Computed values

| Compound | Symmetry | Method | Largest atomic moment [μB] | Magnetisation [T] | Size of the spin polarisation at Fermi level [%] | Lead of parallel spins over the best other order [meV per magnetic atom] |
|---|---|---|---|---|---|---|
| monoclinic O6 Ru1 Ti2 | P2_1/c | DFT (r2SCAN) | 0.92 | 0.00 | 0.00 | -66 |